Calculated properties

Q: What does LDA give for SnHf2S2Se4 (P3m1) (remark: doubtful: it includes the strain energy of another functional's geometry)?
A: The formation energy is -1.1 eV/atom.

Task: estimate the HSE06 result for Cd3Mg3S4Se2 (C2/m).
Answer: formation energy -1.0 eV/atom

Q: What does PBEsol give for CdCr2VO6 (cadmium chromium vanadium oxide) (R3) (R3 ordering, 38% unlike pairs)?
A: The formation energy is -1.9 eV/atom.

Task: estimate the WC result for SrLiP (strontium lithium phosphide) (P6_3/mmc).
Answer: formation energy -1.1 eV/atom

Q: What does MACE-MPA-0 (machine-learned potential) give for intermetallic MoPtCo (P2_1/m)?
A: The formation energy is -0.1 eV/atom.

Q: What does r²SCAN give for NiCo2CuAl4 (R-3m)?
A: The formation energy is -0.5 eV/atom.

Task: estimate the HSE06 result for Hg3MgSeSTe2 (Cm).
Answer: formation energy -0.5 eV/atom

Task: estimate the RPA@r²SCAN result for NaNbTe2 (sodium niobium telluride) (P-6m2).
Answer: formation energy -0.8 eV/atom

Q: What does LDA give for InAlN2 (indium aluminum nitride) (Pmc2_1) (remark: doubtful: it includes the strain energy of another functional's geometry)?
A: The formation energy is -0.9 eV/atom.

Q: What does PBEsol give for BiSbS3 (C2/m)?
A: The formation energy is 0.1 eV/atom.

Q: What does LDA give for intermetallic Ni3Ag2Cu2 (C2/m) (remark: doubtful: it includes the strain energy of another functional's geometry)?
A: The formation energy is 0.2 eV/atom.

Q: What does HSE06 give for Pb3In2S3Te3 (R3m) (remark: doubtful: it includes the strain energy of another functional's geometry)?
A: The formation energy is -0.4 eV/atom.

Q: What does r²SCAN give for intermetallic Sr3LaAg4 (R-3m)?
A: The formation energy is -0.2 eV/atom.

Task: estimate the HSE06 result for TaIrGe (tantalum iridium germanide) (P-43m) (remark: doubtful: it includes the strain energy of another functional's geometry).
Answer: formation energy -0.5 eV/atom

Q: What does rev-vdW-DF2 give for intermetallic Ca4MgIn3 (R-3m)?
A: The formation energy is -0.4 eV/atom.

Task: estimate the r²SCAN+rVV10 result for Nb2Si2CGe3 (Cmm2) (remark: doubtful: it includes the strain energy of another functional's geometry).
Answer: formation energy 0.3 eV/atom

Q: What does vdW-DF-cx give for SrCu2Se4 (strontium copper selenide) (I4_1/a) (remark: doubtful: it includes the strain energy of another functional's geometry)?
A: The formation energy is -0.5 eV/atom.

Task: estimate the MACE-MPA-0 (machine-learned potential) result for TiWNbC3 (titanium tungsten niobium carbide) (P3m1).
Answer: formation energy -0.5 eV/atom

Task: estimate the PBEsol result for In2Pt (I4/mcm).
Answer: formation energy -0.4 eV/atom

Task: estimate the OFR2 result for CuSi (Immm).
Answer: formation energy 0.1 eV/atom

Q: What does PBEsol+D3 give for HgZn4S2Te3 (Cm) (remark: doubtful: it includes the strain energy of another functional's geometry)?
A: The formation energy is -0.4 eV/atom.

Task: estimate the LDA result for AgRu (P4/mmm) (remark: doubtful: it includes the strain energy of another functional's geometry).
Answer: formation energy 0.7 eV/atom

Task: estimate the r²SCAN result for In2O2Te (I4/mmm).
Answer: formation energy -1.1 eV/atom

Task: estimate the PBEsol result for Pb5S6 (lead sulfide) (C2/m).
Answer: formation energy -0.4 eV/atom

Q: What does PBEsol give for Fe6In2N (iron indium nitride) (P4/mmm)?
A: The formation energy is 0.0 eV/atom.

Q: What does SCAN give for PdSn3P4 (I-42m) (remark: doubtful: it includes the strain energy of another functional's geometry)?
A: The formation energy is -0.1 eV/atom.

Q: What does rev-vdW-DF2 give for vanadium(IV) telluride (P6_3mc)?
A: The formation energy is -0.3 eV/atom.

Task: estimate the TM result for BaTi2AlO6 (barium titanium aluminum oxide) (Cm) (remark: doubtful: it includes the strain energy of another functional's geometry).
Answer: formation energy -3.0 eV/atom

Task: estimate the r²SCAN+rVV10 result for WMo2Te6 (tungsten molybdenum telluride) (C2/m).
Answer: formation energy -0.1 eV/atom

Q: What does rVV10 give for Sn2VMo2Te10 (P-3m1)?
A: The formation energy is 0.0 eV/atom.

Q: What does PET-OMat-S (machine-learned potential) give for intermetallic Ni2Au2Sn3 (Amm2)?
A: The formation energy is 0.0 eV/atom.

Task: estimate the PBEsol result for CaHfN2 (calcium hafnium nitride) (I4_1/amd).
Answer: formation energy -1.6 eV/atom